When an α-In2Se3-structured In2S3 single layer (under +2% biaxial strain, relaxed from a polar initial structure, fourfold-coordinated metal at the bottom and sixfold-coordinated metal on top) is calculated with r2SCAN+rVV10 (remark: not checked against measurements), the shortest In-S bond distance (In coordination number 4) is 2.39 angstrom, the max d(In-S) for CN(In) = 4 is 2.53 angstrom, the shortest In-S bond distance (In coordination number 6) is 2.56 angstrom and the max d(In-S) for CN(In) = 6 is 2.79 angstrom.